[HSE06] monoclinic HfO2, F_{i}-N_{O}, charge -1, spin 1/2, on the O site with 3 Hf at a mean 2.08 Å, about C1 symmetry, nucleus: Hf with 7 O at 2.05 to 2.31 Å and 1 F at 2.20 Å, 4.19 Å from the atom with the most spin (remark: this charge is never the stable one; the isotropic part lacks core polarization): A_iso(¹⁷⁷Hf) = 5.11 MHz, ¹⁷⁷Hf dipolar HFC A_dip (A∥ = A_iso + 2A_dip) = 0.76 MHz